crystal; symmetry; system; functional; remark; result
gaseous Si2H6; -; -; PBE0-D3(BJ); -; "Si-H distance (centre to ligand) 1.487 Å; Si-Si distance (centre to ligand) 2.338 Å; intrinsic atomic orbital charge on the central Si 0.30 e"
gas-phase oxidative addition Pt(CH3)2(cod) + NH3 → PtH(CH3)2(NH2)(cod); -; cod: 1,5-cyclooctadiene; PW6B95-D3(BJ)//ωB97X-D3(BJ); the same calculation in ωB97M-V missed its lab check on activation energies; activation enthalpy at 298 K (from separated reactants, singlet path) 200.5 kJ/mol
InGaZnO₄ with an amorphous structure; -; "In atom (with a share of the trapped electrons; neighbours O at 2.21, 2.25, 2.26 and 2.28 Å; nearest metal In at 2.83 Å; 1.59 Å from the defect) at an O vacancy holding one H (charge -1; as H on metal; the missing O was bonded to 3 In and 1 Ga; nearest metals In at 1.6 Å, In at 1.8 Å, In at 2.2 Å, Zn at 3.5 Å and Ga at 3.6 Å)"; LAK on r2SCAN geometries; "such values missed their lab check, which had only other elements; a learned potential made the glass; metals trap two of the electrons, and in HSE06 such forms are almost never as stable as charge +1"; "quadrupole coupling C_Q of ¹¹⁵In -219 MHz; field-gradient asymmetry η 0.42"
dissociation of adsorbed CH₃CHI into adsorbed CH₂CHI and H on Ru(0001); -; -; optB88-vdW//rev-vdW-DF2; "the same calculation in rev-vdW-DF2 missed its lab check; a reactant or product has no intact minimum; further bonds break past the saddle; the top lies below the separated reactants or products"; activation barrier from the adsorbed reactant -0.06 eV
AlNi; Pm-3m, cubic; substitutional Ti-Ti pair on Al sites, CsCl type structure, 108-site supercell, 4.99 Å apart, on lattice sites 4.96 Å apart, sharing 1 host neighbour; r2SCAN; not checked against measurements; binding energy (positive if they attract) -0.072 eV
bare W(110) surface; -; "reaction ethanedithiol → C2H5S2* + H* (by S-H scission; ethanedithiol = 1,2-ethanedithiol), 1.13 nm² cell"; RPBE//r2SCAN+rVV10; r2SCAN+rVV10 missed its lab check on barriers; "activation barrier (from the adsorbed state) 0.31 eV; transition-state energy (relative to the separated reactants) -1.06 eV"
non-crystalline In–Ga–Zn oxide with [In]:[Ga]:[Zn] = 4:2:3; -; "O atom (bonded to 2 In, 1 Ga and 1 Zn; 3.03 Å from the defect) at interstitial H (charge -1; as H on metal; nearest metals In at 1.8 Å, Ga at 2.3 Å, Ga at 2.7 Å, Zn at 2.8 Å and Zn at 3.0 Å)"; LAK on r2SCAN geometries; "such values missed their lab check; a learned potential made the glass; usually not the lowest form at this charge"; quadrupole coupling C_Q of ¹⁷O 2.03 MHz
Li₂N₅Ta₃; C2/m, monoclinic; r2SCAN structure, axes b < c < a; LAK + Boltzmann transport with a constant mean free path; "the same calculation in r2SCAN missed its lab check; so anisotropic that a polycrystal's value can lie far from the mean"; ordinary weak-field Hall coefficient at 295 K (negative if electron-like) (averaged over directions) -4.91 ×10⁻¹⁰ m³/C
wurtzite ZnO with Li on 25% of the cation sites and In on 25% of the cation sites; -; stress-free, one quasi-random Zn24Li12In12O48 cell; r2SCAN; the same calculation in r2SCAN+rVV10 missed its lab check; "optical permittivity perpendicular to c 4.22; optical permittivity along c 4.33"
hydroxylated m-HfO₂(-111) with terminal and bridging OH coverages of 2.3 and 2.3 nm⁻²; -; "C atom (in C2H5Zn; bonded to 3 H and C) of the adsorbed product of the step O-H* + ZnEt2 → O-ZnEt* + C2H6, coverage 0.76 per nm²"; r2SCAN+rVV10; the product may have lower forms; "shortest bond length C-H 1.09 Å; longest bond length C-H 1.10 Å; bond length C-C 1.54 Å; height above the adsorbate-free surface's top heavy atom 1.5 Å"
gas-phase reaction TiF4(PMe3) → TiF4 + PMe3; -; -; a collision-limit estimate on ωB97M(2)//PBE0-D3(BJ); not checked against measurements; "log10 of an upper bound on the high-pressure rate constant in s⁻¹ (200 °C) 10.7; log10 of an upper bound on the high-pressure rate constant in s⁻¹ (300 °C) 11.9; log10 of an upper bound on the high-pressure rate constant in s⁻¹ (400 °C) 12.8"
transition structure for PtH₂(CH₃)₂(CO)₂ formation from Pt(CH₃)₂(CO)₂ and H₂ by gas-phase oxidative addition; -; singlet path; ωB97X-D3(BJ); -; "H-H distance (breaking bond) 1.05 Å; H-H Mayer bond order (breaking bond) 0.47; Pt-H distance (forming bond) 1.66 Å; Pt-H Mayer bond order (forming bond) 0.50"